DFT results

| formula | system | theory | remark | O K-edge absorption cross section at the 1st of 2 peaks [Mb] | σ<sub>abs</sub> at O K-edge peak 2 of 2 [Mb] |
|---|---|---|---|---|---|
| low-density a-InGaZnO<sub>4</sub> model with ρ = 5.53 g·cm⁻³ | O atom (neighbours Ga at 1.85 Å (which has 4 O), Ga at 1.87 Å (4 O), Zn at 1.96 Å (4 O)), pristine, quenched model 4, 1 eV broadening, energies calibrated against the measured ZnO peak | LAK with a full core hole on r2SCAN geometries | not checked against measurements; a learned potential made the glass | 1.04 | 0.59 |